Q: What does HSE give for β-Ga2O3?
A: The calculated electronic band gap is 4.2 eV.
As measured, Ga2O3 (C2/m) has a band gap of 4.8 eV (approximate).

Q: What does G₀W₀@r²SCAN give for tetragonal ZrOS (space group #129) (gap: G0W0, wavelength: 193, thickness: 500)?
A: The calculated target G0W0 bandgap for the scissors-shifted spectrum is 1.80 eV.

Task: estimate the DD-r²SCANH with spin-orbit coupling result for rock-salt TlBr.
Answer: E_g^dir − E_g (DD-r2SCANH) 0.00 eV

Q: What does r²SCAN give for CsB2PO6 (space group #33)?
A: The ΔH_f is -2.5 eV per atom.